Simulation summary

aqueous cleavage of the Si-N bond of Si(NH2)2(OH)-NHSiH3 (a cluster model of silicon nitride) by HO2⁻ (keeping its O-O bond), 3 additional explicit water molecules, 1 M etchant, associative mechanism by ωB97M-V/SMD//B3LYP-D4 (remark: this method missed its lab check) -> electronic complexation energy (reactant complex minus separated reactants) -62.8 kJ/mol, electronic energy of the first saddle point (Si–O bond formation) measured from the separated reactants -21.2 kJ/mol, ΔE$_{elec}$ of the first intermediate (adduct) vs. separated reactants -72.3 kJ/mol, electronic energy of the second saddle point (H transfer) relative to the separated-reactant asymptote -31.3 kJ/mol, electronic energy of the second intermediate (adduct) relative to the isolated reactants -33.8 kJ/mol, electronic energy of TS3 (Si-N bond cleavage) relative to the separated reactants -21.7 kJ/mol
a-SiO$_{2}$ (4.1 OH/nm²), inhibitor layer of hexafluoroacetylacetone (enol) (bound by Hhfac + OH* → C5HO2F6* + H2O), 1.45 nm² periodic slab model by optB88-vdW//r2SCAN+rVV10 (remark: r2SCAN+rVV10 missed its lab check on layers' densities and losses; one patch of a glass that a learned potential made; the full layer is unfavourable at 200 °C and 100 Pa; the slab has a lower form; this layer may not form) -> number of molecules per unit area at saturation (until sites run out or further molecules gain over 0.5 eV less than the first) 2.8 molecules per nm²
Rh(211) with adsorbed cyclo-CH$_{2}$CH$_{2}$CH$_{2}$CH$_{2}$CH$_{2}$CH$_{2}$CH$_{2}$CH$_{2}$ by rev-vdW-DF2 -> d(H_ads–Rh_surf), shortest 2.01 Å, largest C-C bond length inside the adsorbate 1.54 Å
bare Ru(0001) surface, reaction Hf(NO3)4 → HfN4O12* (with its ring open) at a full inhibitor layer of bis(dimethylamino)dimethylsilane (bound by SiMe2(NMe2)2 → SiC6H17N2* + ½ H2; 1.9 per nm²), 1.57 nm² periodic slab model by r2SCAN+rVV10 (remark: the inhibitors move aside, over an unknown barrier) -> reacting N-O distance at the transition state 1.80 Å, reacting N-Ru distance at the transition state 2.11 Å, reacting O-Ru distance at the transition state 3.05 Å
atomic C adsorbed on N-terminated ε-TaN(10-11) by rev-vdW-DF2 (remark: this method missed its lab check) -> formation energy with CH$_{4}$(g) and H$_{2}$(g) as reference states 1.76 eV
the second transition state in the aqueous cleavage of the Si-O bond of Si(OH)3-OH by HF, 3 further explicit waters, etchant at 1 mol/L, associative path; at this point: H transfer by B3LYP-D4/C-PCM -> distance between the central Si and the leaving O 1.789 Å, modulus of the imaginary frequency ω$_{i}$ 257 1/cm
an isolated pair of neutral P atoms, lowest electronic state found, spin-unrestricted by scalar-relativistic MP2 (remark: unlike r2SCAN's) -> N↑ − N↓ at 0.4 Å separation 4, N↑ − N↓ at 0.5 Å separation 0.00
isolated neutral K–Zr diatomic system, zero of energy at infinitely separated atoms, lowest electronic state obtained by scalar-relativistic MP2 (remark: not checked against measurements) -> interaction energy ΔE$_{int}$ at 0.4 Å 2639.4 eV, interaction energy ΔE$_{int}$ at 0.45 Å 1875.6 eV, interaction energy ΔE$_{int}$ at 0.5 Å 1376.7 eV, interaction energy ΔE$_{int}$ at 0.6 Å 803.6 eV, interaction energy ΔE$_{int}$ at 0.7 Å 500.4 eV, interaction energy ΔE$_{int}$ at 0.8 Å 319.5 eV